{"compound": "Al5GaAs4Sb2", "space_group": "Cm, no. 8", "method": "PET-OMat-S (machine-learned potential)", "G_VRH [GPa]": 35.40, "polycrystalline Young's modulus (Hill) [GPa]": 88.52, "Γ-point frequency of the computational cell's topmost phonon branch [1/cm]": 341.0, "mixing enthalpy with respect to Imm2 Al3As2Sb and Imm2 Ga3As2Sb [meV per atom]": -3.382, "Poisson's ratio from the Hill-averaged bulk and shear moduli": 0.250, "Vickers hardness (empirical model) [GPa]": 5.345}
{"compound": "Pd3Pt3Ga2", "space_group": "Fmmm, no. 69", "method": "MACE-MPA-0 (machine-learned potential)", "G_VRH [GPa]": 55.77, "polycrystalline Young's modulus (Hill) [GPa]": 150.7, "Γ-point frequency of the computational cell's topmost phonon branch [1/cm]": 220.3, "Poisson's ratio from the Hill-averaged bulk and shear moduli": 0.351, "longitudinal wave speed cL in a polycrystal [km s⁻¹]": 4.144, "vt (polycrystal) [km s⁻¹]": 1.985}
{"compound": "Ta6NbSbN8O8", "space_group": "P1, no. 1", "method": "SevenNet-l3i5+D3(BJ) (machine-learned potential)", "G_VRH [GPa]": 62.03, "polycrystalline Young's modulus (Hill) [GPa]": 169.0, "Γ-point frequency of the computational cell's topmost phonon branch [1/cm]": 911.9, "mixing enthalpy with respect to Cm Ta3NbN4O4 and Cm Ta3SbN4O4 [meV per atom]": -1.322, "Poisson's ratio from the Hill-averaged bulk and shear moduli": 0.362, "longitudinal wave speed cL in a polycrystal [km s⁻¹]": 6.072}
{"compound": "In4AsP3", "space_group": "Cm, no. 8", "method": "GFN1-xTB (tight binding)", "G_VRH [GPa]": 22.74, "polycrystalline Young's modulus (Hill) [GPa]": 60.96, "Γ-point frequency of the computational cell's topmost phonon branch [1/cm]": 335.0, "mixing enthalpy with respect to P63mc InP and P63mc InAs [meV per atom]": -16.82}
{"compound": "Li2GeSe2S", "space_group": "Cc, no. 9", "method": "PET-MAD-S 1.6 (machine-learned potential)", "G_VRH [GPa]": 14.54, "polycrystalline Young's modulus (Hill) [GPa]": 37.94, "Γ-point frequency of the computational cell's topmost phonon branch [1/cm]": 383.1, "mixing enthalpy with respect to Cc Li2GeS3 and Cc Li2GeSe3 [meV per atom]": 19.16}
{"compound": "Mg4GeSiO8", "space_group": "Ima2, no. 46", "method": "MACE-MPA-0 (machine-learned potential)", "G_VRH [GPa]": 94.66, "polycrystalline Young's modulus (Hill) [GPa]": 234.2}
{"compound": "Cu4Zn2HfTiSe8", "space_group": "C2, no. 5", "method": "PET-MAD-S 1.6 (machine-learned potential)", "G_VRH [GPa]": 17.81, "polycrystalline Young's modulus (Hill) [GPa]": 49.01, "Γ-point frequency of the computational cell's topmost phonon branch [1/cm]": 302.9, "mixing enthalpy with respect to I-4 Cu2ZnHfSe4 and I-4 Cu2ZnTiSe4 [meV per atom]": 0.414}
{"compound": "Cu4SeSO10", "space_group": "Cm, no. 8", "method": "MACE-MPA-0 (machine-learned potential)", "G_VRH [GPa]": 17.74, "polycrystalline Young's modulus (Hill) [GPa]": 48.59, "Γ-point frequency of the computational cell's topmost phonon branch [1/cm]": 1099, "mixing enthalpy with respect to C2/m Cu2SO5 and C2/m Cu2SeO5 [meV per atom]": 4.659}